Computed values

- Ba1 O6 Rb3 Sr1 Ta1 in C2: r2SCAN mean atomic volume 18.2 Å³ per atom
- Cu2AlBTe4 in I-4, (110) surface: r2SCAN γ_surf 0.67 J m⁻²
- Cs1 Ga1 Se2 in C2/c, carriers: holes: a model fitted to full electron-phonon transport (PBEsol, on bands fitted to HSE06's, with spin-orbit coupling) maximum p-type power factor (direction-averaged, from a model fitted to full matrix elements) 3.1 μW/(cm K²)
- EuWO4 in I41/a: r2SCAN D_calc 7.82 g/cm³, energy relative to the most stable decomposition products -102 meV/atom, cohesive energy (E_coh) 6.45 eV/atom
- Ca1 Mn3 O4 in Pm-3m: r²SCAN+U D_calc 4.80 g/cm³, energy relative to the most stable decomposition products 33 meV/atom
- Al5 Ni29 P5 in Pmmm, (001)-oriented surface: r2SCAN E_vac − E_F 5.31 eV
- CaBe2Ge2-type PrNi2As2, (101)-oriented surface, spin polarization neglected: r2SCAN E_vac − E_F 3.09 eV
- Nb2 O4 Sr1 in Pbcm: HSE06 ΔH_f -2.75 eV/atom
- Cu1 Sc1 in Cmcm, (111)-oriented surface: r2SCAN γ_surf 1.38 J m⁻²
- MgZn3Se4 in I-42m: r²SCAN+rVV10 crystal elongation from the Wulff construction 1, ECS flatness 1.02, Wulff area ratio A_{hkl}/A_total for the dominant form 66 %, Wulff-averaged surface energy 0.57 J m⁻², formation energy of a 5-nanometer particle -0.863 eV/atom, Wulff shape sphericity Ψ 0.91
- weberite-type La3TaO7, (110)-oriented surface: r2SCAN γ_surf 1.01 J m⁻²
- Ag7Au11In2 in P-3m1: r2SCAN ΔH_f -0.07 eV/atom
- N4 Ta1 Ti4 in I4/m: r2SCAN ΔH_f -1.70 eV/atom
- gadolinium digermanate in P4_12_12: r2SCAN shear modulus 54 GPa, tensile modulus 144 GPa
- normal spinel manganese gallium oxide, (100)-oriented surface, slab: large: the study of adsorption in HSE06+D4 (starting from r²SCAN's structures) ΔE_ads(CO) at the HSE06-D4 level -0.62 eV
- Ag2CuPSe4 in I-4: HSE06 net spin moment 0.00 μ_B/atom
- GdIn11Ge6Te35Se in P1: HSE06 computed minimum vertical gap between the valence and conduction bands 1.07 eV
- Be4 Cd1 Te5 in Pmn2_1: r2SCAN D_calc 5.27 g/cm³, energy relative to the most stable decomposition products 37 meV/atom, cohesive energy (E_coh) 3.21 eV/atom
- Ir3 Re1 Y2 in R-3m, (11-23)-oriented surface: r2SCAN γ_surf 2.15 J m⁻²
- B1 C1 Ti1 W1 in Cmcm, (111)-oriented surface: r2SCAN γ_surf 2.38 J m⁻²
- B2 Ge1 Ni5 in I4/mcm: r2SCAN net spin moment 0.00 μ_B/atom
- hafnium metal in P6/mmm, (21-30)-oriented surface: r2SCAN γ_surf 2.18 J m⁻²
- Mg3BeS4 in I-42m: HSE06 net spin moment 0.00 μ_B/atom
- Rb6Bi7Te14 in P-3m1: r²SCAN+rVV10 mean atomic volume 37.8 Å³ per atom
- indium orthophosphate in Pnma: TASK computed E_g^dir − E_g (TASK) 0.11 eV
- potassium ethanedioate in Pbam: r²SCAN+rVV10 self-trapped hole (STH) binding energy 1.20 eV, depth of the hole polaron level 3.15 eV
- Mg1 O2 V1 in P2/c, (31-1)-oriented surface: r2SCAN γ_surf 1.26 J m⁻²
- CsBe2ScAl6V2O18 in R-3m, compare: mixture: RPBE bandgap computed using the RPBE functional 2.67 eV
- AlB2-type ScB2 in P6/mmm: r2SCAN D_calc 3.67 g/cm³, cohesive energy (E_coh) 6.37 eV/atom, density of states at the Fermi energy 0.283 per eV per atom; vs experimental value: density = 3.67 g/cm³ (AlB2 type, 298 K)
- Bi1 Ir1 Pd2 Sb1 Te1 in Pnma: PBEsol D_calc 11.48 g/cm³, energy relative to the most stable decomposition products 96 meV/atom, density of states at the Fermi energy 0.35 per eV per atom
- Be4 Po1 Se3 in Pmn2_1, H_i: r²SCAN+rVV10, against HSE06's band edges E_f(H_i⁺, E_F = E_VBM) 2.19 eV
- Al3 B1 N4 in Pmn2_1, Cu_i: the study of a defect (r²SCAN, against HSE06's band edges) defect formation energy E_f (E_F at midgap, most favorable chemical potentials) 6.48 eV, copper interstitial defect formation energy relative to the pure element, with the Fermi level at midgap 6.48 eV